Q: What does DD-PBE0 on HSE06 geometries give for the silicon vacancy (V_Si) in β-Si₃N₄ (charge -3, spin 1/2, about Cs symmetry, nucleus: Si with 4 N at 1.66 to 1.74 Å, 1.66 Å from the atom with the most spin) (remark: the isotropic part lacks core polarization)?
A: The isotropic ²⁹Si hyperfine parameter A_iso is 26.8 MHz and the axial spin-dipolar term b of the ²⁹Si A-tensor (A∥ = a_iso + 2b) is -1.84 MHz.

Q: What does DD-PBE0 on HSE06 geometries give for the complex formed by phosphorus replacing silicon and interstitial oxygen (P_Si–Oᵢ) in 4H-SiC (4H polytype, charge 0, spin 1/2, on the hexagonal site of Si, about Cs symmetry, nucleus: Si with 4 C at 1.84 to 1.88 Å, 2.75 Å from the atom with the most spin) (remark: this charge is never the stable one; the isotropic part lacks core polarization)?
A: The isotropic ²⁹Si hyperfine parameter A_iso is -17.8 MHz and the axial spin-dipolar term b of the ²⁹Si A-tensor (A∥ = a_iso + 2b) is -0.59 MHz.

Q: What does HSE06 give for interstitial Hf in diamond cubic Si (Fd-3m) (charge +2, spin 1, about C3v symmetry, nucleus: Si with 4 Si at 2.35 to 2.52 Å and 1 Hf at 2.78 Å, 2.78 Å from the atom with the most spin, mean of 3 alike) (remark: the ground state is unsure; the isotropic part lacks core polarization)?
A: The isotropic ²⁹Si hyperfine parameter A_iso is 3.77 MHz and the axial spin-dipolar term b of the ²⁹Si A-tensor (A∥ = a_iso + 2b) is -2.28 MHz.

Q: What does PBEsol on HSE06 geometries give for the complex formed by aluminum replacing silicon and fluorine replacing oxygen (Al_Si–F_O) in α-quartz SiO₂ (P3₂21) (charge -1, spin 1/2, about C1 symmetry, nucleus: Si with 3 O at 1.63 to 1.65 Å, with the most spin) (remark: this charge is never the stable one; the isotropic part lacks core polarization)?
A: The isotropic ²⁹Si hyperfine parameter A_iso is -1166 MHz and the axial spin-dipolar term b of the ²⁹Si A-tensor (A∥ = a_iso + 2b) is -45.3 MHz.

Q: What does HSE06 give for nitrogen on the oxygen site (N_O) in sinoite (Si₂N₂O) (charge +1, spin 1, about Cs symmetry, nucleus: Si with 4 N at 1.69 to 1.77 Å, 1.77 Å from the atom with the most spin, mean of 2 alike) (remark: HSE06, which gave the structure, may spread the hole too far; the isotropic part lacks core polarization)?
A: The isotropic ²⁹Si hyperfine parameter A_iso is 22.5 MHz and the axial spin-dipolar term b of the ²⁹Si A-tensor (A∥ = a_iso + 2b) is -0.39 MHz.

Task: estimate the r²SCAN on HSE06 geometries result for an oxygen–silicon divacancy (V_O–V_Si) in hafnon (HfSiO₄) (charge -3, spin 1/2, about Cs symmetry, nucleus: Si with 4 O at 1.62 Å, 3.64 Å from the atom with the most spin) (remark: the isotropic part lacks core polarization).
Answer: isotropic ²⁹Si hyperfine parameter A_iso -21.1 MHz and axial spin-dipolar term b of the ²⁹Si A-tensor (A∥ = a_iso + 2b) -0.97 MHz

Task: estimate the r²SCAN on HSE06 geometries result for the complex formed by silicon replacing aluminum and interstitial hydrogen (Si_Al–Hᵢ) in alpha-Al₂O₃ (R3̄c) (charge -1, spin 1/2, about C3 symmetry, nucleus: Si with 1 H at 1.41 Å and 3 O at 1.80 Å, part of the defect and with the most spin) (remark: the isotropic part lacks core polarization).
Answer: isotropic ²⁹Si hyperfine parameter A_iso -2134 MHz and axial spin-dipolar term b of the ²⁹Si A-tensor (A∥ = a_iso + 2b) -54.5 MHz